Calculated properties

Within HSE06, a two-dimensional crystal of AlPS4 is found to have a calculated lowest direct bandgap of 3.328 eV.
InGa2Al2P5 [R3m] (-1.5% equibiaxial strain in (11-20)) was studied in PBEsol, where its calculated lowest direct bandgap equals 1.095 eV.